Simulation summary

(2×1) Si0.5Ge0.5(100) with one chlorine atom chemisorbed on each atom of the surface dimers, etch step (*Si)GeCl3 + *Ge-Cl → *Si + *Ge + GeCl4(g) (GeCl4 leaving, with a neighbour's Cl; once the site has reacted with 2 Cl2), at the Ge that starts bonded to Cl at 2.18, Cl at 2.18, Cl at 2.19, Cl at 2.78 and Si at 2.53 Å, whose 2.53 Å bond breaks, 1.22 nm² cell | HSE06-D3(BJ)//r2SCAN+rVV10 (remark: r2SCAN+rVV10 missed its lab check on desorption; includes the strain of a crowded layer; may include the relief of strain in an etched pit; one random arrangement of the alloy) | rxn energy (to sep. products) -0.34 eV | energy required to desorb the volatile reaction product 0.38 eV